formula & space group & case & functional & remark & result & measured \\
\hline
Ta4Ti3 & P6/mmm & - & PBEsol+DMFT & - & largest screened d-shell local moment in the paramagnetic phase 0.227 μ_B; largest equal-time local magnetic moment of any d shell 1.633 μ_B; m*/m_band 1.107 & - \\
Ca₂LaNbO₆ & R3, #146 & at 16 gigapascals & DFT (r2SCAN) & - & volume per atom 12.8 Å³ per atom & - \\
As4O7 & P-1 & - & r2SCAN+D3(BJ) & - & enthalpy of formation -1.18 eV atom⁻¹ & - \\
Al₄N₃P & P4̄3m, #215 & - & N12-SX & - & calculated min. direct gap 0.683 eV & - \\
Ti₃S₂Se₄ & P3m1, #156 & - & PBEsol+DMFT & - & calculated E_gap 0.00 eV & - \\
Mo2InC & P-6m2 & - & DFT (PBEsol) & - & resistivity–mean free path product in the basal plane 9.429 10⁻¹⁶ Ω m²; ρ0λ along c 18.18 10⁻¹⁶ Ω m² & - \\
chalcopyrite ZnSiN₂ & - & at 1.5 gigapascals & hybrid DFT (HSE06) & - & calculated min. direct gap 4.782 eV & - \\
Rb4AlGa3Si2Ge2 & Imm2 & +1.6% uniaxial strain along [001] & DFT (r2SCAN) & - & frequency of the lowest Γ-point optical mode (negative values denote imaginary frequencies) 46.05 cm⁻¹ & - \\
GaAlNP & P3m1, #156 & - & DFT (r2SCAN) & without LO-TO splitting & highest Γ-point phonon frequency 731 cm⁻¹ & - \\
Cs₂AgCl₇ & I4/mmm, #139 & uniaxially strained by +2.4% along [001], zero transverse strain & DFT (PBEsol) & doubtful & mean high-frequency relative permittivity 5.462; mean long-wavelength refractive index 2.337 & - \\
ZrTi₂S₂Se₄ & P3m1, #156 & at the lattice parameters of ZrSn₂S₂Se₄ & rVV10 & - & frequency of the lowest Γ-point optical mode (negative values denote imaginary frequencies) -109.1 cm⁻¹ & - \\
BaCaAg₂Sn₂ & C2, #5 & - & DFT (PBEsol) & - & volume per atom 26.4 Å³ per atom & - \\
Hg₃Zn₃S₂Te₄ & P3m1, #156 & - & DFT (r2SCAN) & - & calculated E_gap 0.00 eV & - \\
trigonal Li₂ZrF₆ & - & - & G0W0+BSE & - & binding energy Eb of the lowest-energy direct exciton 3.477 eV; spectral position of the lowest-energy bright exciton 8.245 eV; n(589 nm) with excitonic effects 1.492 & - \\
TiFeCoSi & F4̄3m, #216 & - & PBEsol+SOC & - & calculated E_gap 0.00 eV & - \\
WO3 & P21/c & - & HISS & - & calculated E_gap 3.65 eV & WO3 (phase not stated): band gap = 2.6 eV (direct) \\